Calculated properties

A Hf atom (bonded to 4 I, and to O of the surface) of intact adsorbed HfI4 on α-quartz SiO2(0001) with 9.7 geminal silanols per nm² (coverage 0.70 per nm²) was studied in r2SCAN on r2SCAN+rVV10 geometries, where its ground-state Bader charge of Hf equals 2.05 e, its Bader charge on core-ionised Hf, counting the hole's positive charge equals 1.81 e and its increase in the adsorbate's Bader electron population with the core hole (an overestimate of the charge transfer) equals 0.12.
A Hf atom (bonded to 9 N of the surface) of the adsorbed product of the step HfCl3* → HfCl2* + Cl* (earlier: HfCl4 dissociates at its bond to Cl) on bare (0001) face of beta-Si3N4 (coverage 0.67 per nm²) was studied in r2SCAN on r2SCAN+rVV10 geometries (remark: the surface is metastable, as it has a lower form; the product may have lower forms), where its ground-state Bader charge of Hf equals 2.34 e.